{"compound": "transition state for diffusion of H into the stepped Mo(321) surface", "system": "H coverage 1.8 atoms/nm², between the most stable subsurface sites at depths of up to 2.15 Å and 2.15–4.3 Å", "method": "rev-vdW-DF2", "vibrational frequency of H in the fixed host (lower of two modes across the path) [cm⁻¹]": 1279, "vibrational frequency of H in the fixed host (higher of two modes across the path) [cm⁻¹]": 1992}